First-principles data

r2SCAN run on monoclinic Ag2NiLa2 (space group #12) finished: density of states at the Fermi level = 0.57 per eV per atom
r2SCAN+rVV10 run on Ba2InSbAs (space group P21/m) finished: Im ε_inter at ħω = 0.5 eV = 4.2, Im ε_inter at ħω = 0.75 eV = 6.7, Im ε_inter at ħω = 1 eV = 4.5, Im ε_inter at ħω = 1.25 eV = 5.3, Im ε_inter at ħω = 1.5 eV = 6.6, Im ε_inter at ħω = 2 eV = 11
r2SCAN run on Ca3Ir4Si4 (space group I-43m) finished: avg. Bader charge (Ca) = 1.42 e, avg. Bader charge (Ir) = -2.01 e, avg. Bader charge (Si) = 0.94 e
r2SCAN run on BaBi2O6 (space group Fddd) finished: enthalpy of formation = -1.47 eV atom⁻¹
r2SCAN run on hexagonal Al3IrLa2 (space group #194) finished: number of electrons in occupied 5d states per La atom = 2.3, normalized first moment of the occupied La 5d projected density of states about EF = -2.50 eV, number of electrons in occupied 4f states per La atom = 0.2, normalized first moment of the occupied La 4f projected density of states about EF = -1.70 eV, number of electrons in occupied 5d states per Ir atom = 8.0, normalized first moment of the occupied Ir 5d projected density of states about EF = -2.94 eV
r2SCAN run on tetragonal Sn2In6CuCa2 (space group #123) finished: size of the Cu NMR quadrupolar coupling CQ = 1.59 MHz, highest Cu NQR frequency = 0.796 MHz, zz component of the Sn electric-field-gradient tensor in its principal axis system = 18.1 ×10²¹ V/m², asymmetry parameter η of the Sn EFG tensor = 0.00
r2SCAN run on tetragonal Cu2PdY3 (space group #123) finished: zz component of the Pd electric-field-gradient tensor in its principal axis system = -1.79 ×10²¹ V/m², asymmetry parameter η of the Pd EFG tensor = 0.00, size of the Pd NMR quadrupolar coupling CQ = 28.6 MHz, highest Pd NQR frequency = 8.58 MHz, zz component of the Cu electric-field-gradient tensor in its principal axis system = 0.60 ×10²¹ V/m², asymmetry parameter η of the Cu EFG tensor = 0.00
r2SCAN+U run on monoclinic CoCuAg2O4 (space group #10) finished: nearest-neighbour Co–O distance = 1.90 Å, nearest-neighbour Cu–O distance = 1.98 Å, nearest-neighbour Ag–O distance = 2.08 Å